DFT results

BaC8 [P6/mmm] / r2SCAN / mean Bader effective charge Q_B of Ba: 1.22 e / mean Bader effective charge Q_B of C: -0.15 e
Cs3NiF7 [P4/mbm] / r²SCAN+U / mean Bader effective charge Q_B of Cs: 0.93 e / mean Bader effective charge Q_B of Ni: 1.88 e / mean Bader effective charge Q_B of F: -0.67 e